Simulation summary

Q: What does SG4 give for MoIr3Al2 (space group P4/mmm)?
A: The formation energy from the elements is -0.70 eV per atom.

Q: What does RPA@r2SCAN give for cubic TiRhAgSn (space group F-43m)?
A: The formation energy from the elements is -0.38 eV per atom.

Task: estimate the r2SCAN+rVV10 result for monoclinic ZnBi2O4 (space group C2/m) (remark: doubtful: it relaxed to a cell whose proportions differ from the given one's by over 8%).
Answer: theoretical smallest direct gap 2.375 eV

Task: estimate the TASK result for monoclinic CH6N4O4 (space group P21/c) (at 4 GPa).
Answer: theoretical energy gap 2.66 eV

Q: What does HISS give for tetragonal CmSe2 (space group P4/nmm)?
A: The maximum spin magnetic moment on a single atom is 6.849 Bohr magnetons.

Task: estimate the HSE06 result for cubic UCo4Al (space group F-43m).
Answer: theoretical energy gap 0.00 eV

Q: What does LDA give for trigonal CrVMoN3 (space group P3m1) (on the lattice of CrVZrN3) (remark: doubtful)?
A: The magnetization M is 0.21 Bohr magnetons per atom.

Task: estimate the PBEsol result for hexagonal MoAl2 (space group P6422) (remark: doubtful: the cell is unstable against strain in DFT).
Answer: elastic stiffness coefficient c11 258.8 GPa, elastic stiffness coefficient c12 98.87 GPa, elastic stiffness coefficient c13 81.24 GPa, elastic stiffness coefficient c33 354.9 GPa and elastic stiffness coefficient c44 -95.05 GPa

Q: What does LDA give for tetragonal TaCo2Al5 (space group I4/mmm) (at 6 GPa)?
A: The electronic DOS in a window of about ±0.2 eV centered on the Fermi energy is 0.182 states/eV per atom.

Task: estimate the r²SCAN result for Pd2AuNiSn4 (space group P-3m1).
Answer: crystal density 9.827 g cm⁻³, average nearest-neighbor distance 2.676 Å, a 4.078 Å, c-axis lattice parameter 11.07 Å and mean distance d_avg of the 8 nearest atoms from the Ni site 2.633 Å

Task: estimate the PBEsol result for monoclinic Cs2Cu2Cd2Se3S (space group Cm) (+2.25% uniaxial strain along [100]).
Answer: theoretical smallest direct gap 1.964 eV

Q: What does HSE06 give for cubic SnSTe (space group F-43m)?
A: The longitudinal wave velocity of the polycrystalline aggregate is 3.475 km s⁻¹, the isotropic aggregate VS is 1.992 km s⁻¹ and the Debye temperature from elastic constants is 214.3 K.

Task: estimate the PBEsol result for orthorhombic Hf2Zr4FeSn2 (space group Amm2).
Answer: Debye temperature from elastic constants 297.4 K

Task: estimate the PET-OMat-S (machine-learned potential) result for tetragonal Pt5CuZn4 (space group P4/mmm).
Answer: bulk elastic modulus 175 GPa

Q: What does HSE06 give for monoclinic KRb2Ag3O6 (space group C2/m)?
A: The theoretical energy gap is 2.27 eV.

Q: What does MACE-MPA-0 (machine-learned potential) give for orthorhombic Ag2AuCu5 (space group Immm)?
A: The mean atomic volume is 14.3 Å³ per atom.

Task: estimate the r2SCAN+rVV10 result for Ni2AgCu3 (space group P4/mmm).
Answer: formation energy from the elements 0.12 eV per atom

Task: estimate the OFR2 result for rhombohedral SnSi7C3Ge5 (space group R3m).
Answer: electronic DOS in a window of about ±0.4 eV centered on the Fermi energy 0.105 states/eV per atom

Q: What does PET-OMAD-S (machine-learned potential) give for tetragonal AlAg5Zn2 (space group I4/mmm) (remark: without LO-TO splitting)?
A: The highest phonon wavenumber at q = 0 (without LO–TO splitting) is 232 cm-1.

Q: What does PBEsol give for trigonal CsKGe2P2 (space group P3m1)?
A: The isotropic aggregate VS is 2.475 km s⁻¹ and the Debye temperature from elastic constants is 274.4 K.

Task: estimate the B1WC result for orthorhombic Cs2Cu2HfTe4 (space group C222).
Answer: theoretical energy gap 1.86 eV

Q: What does HSEsol give for monoclinic ordered Zn0.5Hg0.5S (space group P21/m) (on the lattice of CdHgS2)?
A: The theoretical smallest direct gap is 1.755 eV and the reciprocal of the direction-averaged inverse hole effective mass is 0.410 m₀.

Task: estimate the PBEsol result for Ge4STe3 (space group R3m).
Answer: elastic stiffness coefficient c44 47.22 GPa, Poisson's ratio from the Hill-averaged bulk and shear moduli 0.232, longitudinal wave velocity of the polycrystalline aggregate 3.807 km s⁻¹, isotropic aggregate VS 2.249 km s⁻¹ and Debye temperature from elastic constants 253.9 K

Task: estimate the r2SCAN+rVV10 result for monoclinic VSn2S4Se2 (space group C2/m) (on the lattice of TaSn2S4Se2).
Answer: magnetization M 0.12 Bohr magnetons per atom